First-principles data

[rev-vdW-DF2//r2SCAN+rVV10] amorphous SiO2 slab with 4.1 Si-bound CH3 groups per nm² of surface, etch step (*O)2Si(CH3)2 + HF(g) + H2O(g) → (*O)2SiF(CH3) + CH4(g) + H2O(g) (HF replacing CH3, with H2O as the proton's relay), central Si with r(Si–O) = 1.64, 1.65 Å and r(Si–C) = 1.84, 1.85 Å before reaction, scissile bond 1.85 Å, A_cell = 1.45 nm² (remark: r2SCAN+rVV10 missed its lab check on barriers; may include the release of crowding strain; one patch of a glass that a learned potential made; one site of one small amorphous model): activation energy from the adsorbed state = 2.10 eV